Computed values

When an ordered monolayer of the phosphonic acid C11H26NO3P (R-PO(OH)2 → RPO3H* + H*, R = 11-aminoundecyl, H* on a surface anion) on bare rutile SnO2(110) is calculated with BEEF-vdW on rev-vdW-DF2 geometries (remark: not checked against measurements; sensitive to the slab's thickness; a small difference, which magnifies errors; at one density or more, a proton has passed between the heads, so the equation gives their average form; at one density or more, protons moved, so the layer isn't quite the equation's product), the ΔE_rxn per additional molecule for a coverage change from 2.33 to 3.11 nm⁻² (exothermic if negative) is -2.3 eV.

When an ordered monolayer of the phosphonic acid C6H6F9O3P (R-PO(OH)2 → RPO3H* + H*, R = 1H,1H,2H,2H-perfluorohexyl, H* on a surface anion) on unmodified GaN (10-10) surface is calculated with optB88-vdW on rev-vdW-DF2 geometries (remark: not checked against measurements; a small difference, which magnifies errors; at one density or more, protons moved, so the layer isn't quite the equation's product), the ΔE_rxn per additional molecule for a coverage change from 2.03 to 2.43 nm⁻² (exothermic if negative) is -5.4 eV and the ΔE_rxn per additional molecule for a coverage change from 2.43 to 3.04 nm⁻² (exothermic if negative) is -6.4 eV.

When an ordered monolayer of the phosphonic acid C11H26NO3P (R-PO(OH)2 → RPO3H* + H*, R = 11-aminoundecyl, H* on a surface anion) on unmodified AlN (10-10) surface is calculated with rev-vdW-DF2 (remark: not checked against measurements; a small difference, which magnifies errors; at one density or more, protons moved, so the layer isn't quite the equation's product), the ΔE_rxn per additional molecule for a coverage change from 2.59 to 3.24 nm⁻² (exothermic if negative) is -7.7 eV.

We ran BEEF-vdW on rev-vdW-DF2 geometries on an ordered monolayer of the amine C12H27N (R-NH2 → RNH2*, R = dodecyl) on unmodified MgO (100) surface (remark: not checked against measurements; a small difference, which magnifies errors) and found that its ΔE_rxn per additional molecule for a coverage change from 3.25 to 3.79 nm⁻² (exothermic if negative) is -0.9 eV and its ΔE_rxn per additional molecule for a coverage change from 3.79 to 4.55 nm⁻² (exothermic if negative) is -1.2 eV.

When an ordered monolayer of the phosphonic acid C2H7O3P (R-PO(OH)2 → RPO3H* + ½ H2, R = ethyl) on clean Cu(100) is calculated with BEEF-vdW on rev-vdW-DF2 geometries (remark: not checked against measurements; a small difference, which magnifies errors), the ΔE_rxn per additional molecule for a coverage change from 3.94 to 4.51 nm⁻² (exothermic if negative) is -1.4 eV.

We ran rev-vdW-DF2 on an ordered monolayer of the thiol C6HF5S (R-SH → RS* + H*, R = pentafluorophenyl, H* on a surface anion) on clean monoclinic HfO2(-111) (remark: not checked against measurements; a small difference, which magnifies errors; at one density or more, protons moved, so the layer isn't quite the equation's product) and found that its ΔE_rxn per additional molecule for a coverage change from 2.29 to 3.44 nm⁻² (exothermic if negative) is -0.8 eV.

When an ordered monolayer of the phosphonic acid C10H6F17O3P (R-PO(OH)2 → RPO3H* + H*, R = 1H,1H,2H,2H-perfluorodecyl, H* on a surface anion) on uncoated beta-Ga2O3(010) is calculated with r2SCAN+rVV10 on rev-vdW-DF2 geometries (remark: not checked against measurements; the uncoated surface has a lower, rebuilt form; a small difference, which magnifies errors; at one density or more, protons moved, so the layer isn't quite the equation's product; at one density or more, includes a rearrangement of the surface), the ΔE_rxn per additional molecule for a coverage change from 1.46 to 2.91 nm⁻² (exothermic if negative) is -4.6 eV.

When an ordered monolayer of the phosphonic acid C11H26NO3P (R-PO(OH)2 → RPO3H* + ½ H2, R = 11-aminoundecyl) on clean Al(111) is calculated with BEEF-vdW on rev-vdW-DF2 geometries (remark: not checked against measurements; a thicker slab binds a little more weakly; a small difference, which magnifies errors), the ΔE_rxn per additional molecule for a coverage change from 3.63 to 4.15 nm⁻² (exothermic if negative) is -2.3 eV and the ΔE_rxn per additional molecule for a coverage change from 4.15 to 4.84 nm⁻² (exothermic if negative) is -2.0 eV.

When an ordered monolayer of the alcohol C8H18O (R-OH → RO* + H*, R = octyl, H* on a surface anion) on pristine (10-10) surface of wurtzite ZnO is calculated with optB88-vdW on rev-vdW-DF2 geometries (remark: not checked against measurements; a small difference, which magnifies errors; at one density or more, protons moved, so the layer isn't quite the equation's product), the ΔE_rxn per additional molecule for a coverage change from 2.98 to 3.98 nm⁻² (exothermic if negative) is -2.3 eV and the ΔE_rxn per additional molecule for a coverage change from 3.98 to 4.47 nm⁻² (exothermic if negative) is -2.2 eV.

When an ordered monolayer of the carboxylic acid C12H24O3 (R-COOH → RCOO* + ½ H2, R = 11-hydroxyundecyl) on clean Ir(111) is calculated with BEEF-vdW on rev-vdW-DF2 geometries (remark: not checked against measurements; a thicker slab probably binds a little more strongly; a small difference, which magnifies errors), the ΔE_rxn per additional molecule for a coverage change from 3.93 to 4.49 nm⁻² (exothermic if negative) is -1.2 eV and the ΔE_rxn per additional molecule for a coverage change from 4.49 to 5.24 nm⁻² (exothermic if negative) is -0.1 eV.

When an ordered monolayer of the thiol C11H24OS (R-SH → RS* + H*, R = 11-hydroxyundecyl, H* on a surface anion) on clean rutile TiO2(110) is calculated with rev-vdW-DF2 (remark: not checked against measurements; sensitive to the slab's thickness; a small difference, which magnifies errors; at one density or more, not every molecule is bonded to the surface; at one density or more, protons moved, so the layer isn't quite the equation's product), the ΔE_rxn per additional molecule for a coverage change from 3.49 to 5.23 nm⁻² (exothermic if negative) is -1.1 eV.

We ran optB88-vdW on rev-vdW-DF2 geometries on an ordered monolayer of the alkyne C10H18 (R-C≡CH → RCC* + ½ H2, R = octyl) on clean Ta(110) (remark: not checked against measurements; a small difference, which magnifies errors) and found that its ΔE_rxn per additional molecule for a coverage change from 3.72 to 4.35 nm⁻² (exothermic if negative) is -4.6 eV and its ΔE_rxn per additional molecule for a coverage change from 4.35 to 5.21 nm⁻² (exothermic if negative) is -3.4 eV.

We ran optB88-vdW on rev-vdW-DF2 geometries on an ordered monolayer of the thiol C11H25NS (R-SH → RS* + H*, R = 11-aminoundecyl, H* on a surface anion) on clean monoclinic WO3(001) (remark: not checked against measurements; a small difference, which magnifies errors; at one density or more, protons moved, so the layer isn't quite the equation's product) and found that its ΔE_rxn per additional molecule for a coverage change from 1.84 to 3.69 nm⁻² (exothermic if negative) is -2.4 eV.